{"compound": "amorphous-phase ZrF4", "system": "ligand transfer F* + Hhfac → hfac* + HF, which hands hfac to a top Zr atom (originally bonded to 6 F), 1.39 nm² cell", "method": "r2SCAN+rVV10", "remark": "one site of one small amorphous model; other bonds change too", "bond distance of the new O–Zr bond in the final state [Å]": 2.13}